First-principles data

formula	space group	functional	remark	mixing enthalpy with respect to C2/m MgV2O6 and C2/m MgSb2O6 [meV atom⁻¹]
monoclinic Mg1 O6 Sb1 V1	#8	PBE+U	doubtful: it includes the strain energy of another functional's geometry	37.78